DFT results

ZrTi3O8 (P2/m) was studied in MACE-MPA-0 (machine-learned potential), where its frequency of the lowest Γ-point optical mode (negative values denote imaginary frequencies) equals -168.0 cm-1. A sheet of molybdenum(IV) telluride (-1% biaxial strain in its plane) was studied in DFT-PBEsol, where its frequency of the lowest Γ-point optical mode (negative values denote imaginary frequencies) equals 118.3 cm-1. Within GFN1-xTB (tight binding), CSi3 (P-4m2) (at 6 GPa) is found to have a frequency of the lowest Γ-point optical mode (negative values denote imaginary frequencies) of 169.4 cm-1. Within Stillinger-Weber (force field), Cd2SSe (R3m) (+1% biaxial strain in the (0001) plane) is found to have a frequency of the lowest Γ-point optical mode (negative values denote imaginary frequencies) of 84.37 cm-1. Al4PN3 (Cm) was studied in MACE-MPA-0 (machine-learned potential), where its frequency of the lowest Γ-point optical mode (negative values denote imaginary frequencies) equals 153.7 cm-1. Within PET-OMat-S (machine-learned potential), RuCuAl2 (Amm2) is found to have a frequency of the lowest Γ-point optical mode (negative values denote imaginary frequencies) of 95.50 cm-1. Within SevenNet-0 (machine-learned potential), CeRu2Si2 (I4/mmm) (-1.5% biaxial strain in the (001) plane, other dimensions held) is found to have a frequency of the lowest Γ-point optical mode (negative values denote imaginary frequencies) of 85.88 cm-1. Within DFT-PBE, trisilicon tetranitride (I-43d) (on the lattice of Ge3N4) is found to have a frequency of the lowest Γ-point optical mode (negative values denote imaginary frequencies) of 272.8 cm-1 and a ⟨ε_∞⟩ of 5.237. As measured, unstrained Si3N4 (amorphous) has an electronic permittivity of 4.2.